Simulation summary

| Formula | Space group | System | Method | Remark | avg. Fermi velocity vF [10⁵ m/s] |
|---|---|---|---|---|---|
| PtZn2Ga | P4/mmm | - | r2SCAN+SOC | doubtful | 9.768 |
| TaVSi2 | No. 10 | - | r2SCAN meta-GGA | - | 5.292 |
| W2MoPt | No. 123 | - | HSE06 hybrid DFT | doubtful | 6.383 |
| HfPt2Zn | No. 123 | - | HSEsol+SOC | doubtful | 6.993 |
| RhCu3 | No. 25 | - | optB88-vdW | doubtful | 3.632 |
| Sr2AgCu | No. 160 | - | HSE06 hybrid DFT | doubtful | 5.764 |
| Mg2PtCu | No. 65 | in the unit cell of Mg2PtPd | DFT-LDA | doubtful | 8.156 |
| alpha-Ta2C | No. 164 | shear strain of +3.6% between the [11-20] and [1-100] directions | r2SCAN meta-GGA | doubtful | 4.496 |